Computed values

When Zn2InAlO5 (P63/mmc) (+1% biaxial strain in the (0001) plane) is calculated with r2SCAN+rVV10, the volume per atom is 11.4 Å³ per atom.

When WMo3S3Se5 (P3m1) (+2.4% biaxial strain in the (0001) plane) is calculated with HSE06@PBE, the calculated minimum direct energy gap is 1.790 eV.

We ran GGA-PBEsol on 2H-SiC (P63mc) (under uniaxial strain of -1.2% in the [1-100] direction) and found that its static relative permittivity is 10.6. As measured, unstrained SiC (6H, P63mc) has a static permittivity of 10.2 (low frequency).

When tetragonal AgInTe2 (P4/mmm) is calculated with PET-MAD-S 1.6 (machine-learned potential), the bulk modulus B_0 is 50 GPa. Experimentally, AgInTe2 (chalcopyrite, I-42d) has a bulk modulus of 29.6 GPa.

When hexagonal LaFe3Si2 (P6/mmm) (biaxially strained by +1.2% in the (0001) plane) is calculated with GGA-PBE, the D(E) averaged from about 0.4 eV below to about 0.4 eV above E_F is 0.974 states/eV per atom, the max. atomic spin moment m_s is 1.584 μB and the average in-plane stress (tensile positive) is 2.401 GPa.

When orthorhombic ordered Zr0.5Ti0.5O2 (Pmmn) is calculated with revTPSS (remark: doubtful), the hole effective mass (harmonic mean over directions) is 1.130 m_0.

When LuAg (Pm-3m) is calculated with GGA-PBEsol, the D(E) averaged from about 0.2 eV below to about 0.2 eV above E_F is 0.550 states/eV per atom and the mean magnitude of the group velocity on the Fermi surface is 6.267 10⁵ m/s.

We ran GGA-PBE on Hf2VC3 (P2/m) and found that its formation energy from the elements is -0.72 eV per atom.

We ran GGA-PBE on layered perovskite Sr2RuO4 (I4/mmm) and found that its unit cell dimension a is 3.883 Å, its c is 12.91 Å, its ρ_calc is 5.806 g/cm3, its mean NN distance is 2.132 Å, its shortest bond length from Ru to its first coordination sphere is 1.942 Å and its longest Ru–neighbour distance in the first coordination sphere is 2.096 Å. In experiments on it, a = 3.869, c = 12.764 Å (K2NiF4 type) and the density is 5.911 g/cm³ (K2NiF4 type).

We ran GGA-PBEsol on cubic ordered AlP0.5As0.5 (F-43m) and found that its hole effective mass (harmonic mean over directions) is 0.280 m_0 and its ΔE relative to the R3m configuration is -0.001 meV per atom.

When wurtzite MgTe is calculated with PET-OMat-S (machine-learned potential), the bulk modulus B_0 is 33 GPa.

We ran GGA-PBEsol on Hf2SiN4 (I-42d) and found that its ρ_calc is 8.652 g/cm3, its mean NN distance is 1.837 Å, its unit cell dimension a is 7.195 Å, its c is 6.542 Å and its avg. NN distance at the Hf site (4 neighbors) is 2.106 Å.